DFT results

| crystal | symmetry | theory | atomic volume [A^3/atom] |
|---|---|---|---|
| Al<sub>5</sub>CuCo<sub>4</sub> | R-3m, #166 | DFT (PBEsol) | 11.6 |